When AlCo4Hf3 in R-3m, #166 is calculated with PET-OMat-S (machine-learned potential), the enthalpy of formation is -0.47 eV per atom.

When PtRh3Y4 in P4/mmm, #123 (+3% biaxial strain in the (110) plane) is calculated with HSE06 hybrid DFT, the density of states within about 0.2 eV of the Fermi energy is 0.341 states/eV per atom.